Simulation summary

Cu substituting for Ti (site 2 of 2) in D024 TiPt3 (space group P63/mmc) (1 in 8) was studied in hybrid DFT (HSE06), where its electronic DOS in a window of about ±0.4 eV centered on the Fermi energy equals 0.394 states/eV per atom.

A neutral Ba vacancy in Ba2IrAgN (space group P4/mmm) (30-atom cell) was studied in DFT (PBEsol), where its electronic DOS in a window of about ±0.4 eV centered on the Fermi energy equals 0.380 states/eV per atom.

V_Ba⁰ in Ba₄SrSn₃O₁₂ (space group Im3̄m, cubic) (supercell of 40 atoms) was studied in hybrid DFT (HSE06), where its electronic DOS in a window of about ±0.4 eV centered on the Fermi energy equals 0.677 states/eV per atom.

Within DFT (r2SCAN), NbW₂MoTe₈ (space group P3m1, trigonal) is found to have an electronic DOS in a window of about ±0.4 eV centered on the Fermi energy of 0.300 states/eV per atom.

VHfTaO₆ (space group P4₂nm, tetragonal) was studied in DFT (PBEsol), where its electronic DOS in a window of about ±0.4 eV centered on the Fermi energy equals 0.374 states/eV per atom, its near-EF spin polarization equals 99.81 %, its Hill-averaged shear modulus GH equals 97.52 GPa, its modulus of elasticity (Hill average) equals 255.6 GPa, its second-order elastic constant C11 equals 287.4 GPa and its second-order elastic constant C12 equals 205.2 GPa.

Ga_Sb in Cu₃SbSe₄ (space group I4̄2m, tetragonal) (substituted fraction x = 1/4) was studied in DFT (r2SCAN), where its electronic DOS in a window of about ±0.4 eV centered on the Fermi energy equals 0.392 states/eV per atom.

Sn_Zr in YZr₂N₃ (space group P3̄m1, trigonal) (substituted fraction x = 1/8) was studied in r2SCAN+SOC, where its electronic DOS in a window of about ±0.4 eV centered on the Fermi energy equals 0.280 states/eV per atom.

Within DFT (PBEsol), In substituting for Al (15-fold site) in Nb3CrAl2C2 (space group P3m1) (1 in 8) is found to have an electronic DOS in a window of about ±0.4 eV centered on the Fermi energy of 0.504 states/eV per atom.